Calculated properties

Task: estimate the optB88-vdW+SOC result for Ti$_2$Co (I4/mmm) (+2.4% uniaxial strain parallel to [110]).
Answer: net magnetic moment μ 0.07 μ_B/atom

Q: What does optPBE-vdW give for BaBi (P63/mmc)?
A: The V/N is 46.0 Å³/atom.

Task: estimate the GGA-PBEsol result for SrFeBi$_2$O$_6$ (R3) (two-up, one-down spin sequence).
Answer: net magnetic moment μ 0.13 μ_B/atom

Q: What does GGA-PBEsol give for IrAsF$_6$ (R$\bar{3}$)?
A: The m$_e$* is 0.91 mₑ.

Task: estimate the rVV10 result for C4H16Cl6N2Pt (Immm) (at 4 GPa).
Answer: V/N 10.7 Å³/atom

Task: estimate the r²SCAN result for Ni$_9$AuBi$_2$ (P4/mmm) (lattice parameters set to Ni$_9$AuSn$_2$ values).
Answer: avg. NN distance r$_{NN}$ 2.571 Å and ⟨d$_{NN}$⟩ (Bi site, 12-fold coordination) 2.624 Å

Task: estimate the BEEF-vdW result for SnBr$_2$ (P$\bar{3}$m1).
Answer: c$_{33}$ 14.20 GPa, c$_{44}$ 3.98 GPa and Poisson's ratio (Voigt–Reuss–Hill average) 0.297

Task: estimate the AM05 result for Co$_5$Ag$_3$ (P3m1) (ferromagnetically ordered).
Answer: DOS within ~0.2 eV of E$_F$ 0.885 states/eV per atom, spin polarisation of the electronic states near the Fermi level -65.03 % and max. atomic spin moment m$_s$ 1.723 Bohr magnetons

Task: estimate the EAM (force field) result for Fe$_2$PtNi$_3$ (R$\bar{3}$m).
Answer: VRH shear modulus G 54.00 GPa, modulus of elasticity (Hill average) 147.2 GPa, c$_{11}$ 271.8 GPa, c$_{12}$ 165.9 GPa, c$_{13}$ 105.6 GPa and c$_{33}$ 310.5 GPa

Task: estimate the TM result for VCd12 (Im-3).
Answer: DOS within ~0.4 eV of E$_F$ 0.468 states/eV per atom, spin polarisation of the electronic states near the Fermi level 12.66 % and max. atomic spin moment m$_s$ 2.416 Bohr magnetons

Q: What does r²SCAN give for BaMgAg$_2$As$_2$O$_8$ (P$\bar{3}$)?
A: The VRH shear modulus G is 38.80 GPa, the modulus of elasticity (Hill average) is 101.9 GPa, the c$_{11}$ is 168.6 GPa, the c$_{12}$ is 88.33 GPa and the c$_{13}$ is 52.01 GPa.

Q: What does GGA-PBEsol give for Ga$_2$AlP$_3$ (Cm) (Cm chemical order, 39% hetero-pairs)?
A: The E$_{rel}$ (reference: Cm ordering, 44% unlike pairs) is -0.472 meV atom⁻¹.